Within B3LYP, Zn8Be8Ge15OsN32 [P-4] is found to have a ΔE_f of -0.31 eV per atom.

Within r²SCAN+rVV10, LaGaSi [I41md] is found to have a ΔE_f of -0.83 eV per atom.

Y2MgTe4 [Pnma] was studied in r²SCAN+rVV10, where its ΔE_f equals -1.46 eV per atom.

Within r²SCAN, NiIr2Ge6 [Immm] is found to have a ΔE_f of -0.19 eV per atom.